Calculated properties

Within r2SCAN, for the best-conducting or the mean polarisation, PbPd4Mg2Si [R-3m, no. 166] (remark: above a zero of ε1 at 2.23 eV that is too damped to count) is found to have an energy of the lowest plasmon for the best-conducting or the mean polarisation of 14.17 eV.

Within PBEsol, for the best-conducting or the mean polarisation, layered TiLiO2 [R-3m, no. 166] (wavelength: 633, thickness: 10) is found to have an energy of the lowest plasmon for the best-conducting or the mean polarisation of 2.34 eV and a photon energy at which transitions between bands give an ε2 of 1 for the best-conducting or the mean polarisation of 3.90 eV.